DFT results

* SnAg5Mg6 in Immm, substitutional Sb impurity at the Sn site, 1-in-4 replacement: HSE density of states within about 0.4 eV of the Fermi level 0.241 states/eV per atom
* CuNiCoSi in F-43m: r²SCAN density of states within about 0.4 eV of the Fermi level 0.512 states/eV per atom, spin polarisation near the Fermi level -17.93 %